GGA-PBEsol predicts that monoclinic AlInGa2Sb4 [#6] (1/1 superlattice) has a mean distance from In to its 4 nearest neighbours of 2.786 Å and a mean distance from Al to its 4 nearest neighbours of 2.660 Å.
GGA-PBEsol gives monoclinic In3Ga3P5As [#8] (1/1 superlattice) a mean distance from In to its 4 nearest neighbours of 2.519 Å and a mean distance from Ga to its 4 nearest neighbours of 2.417 Å.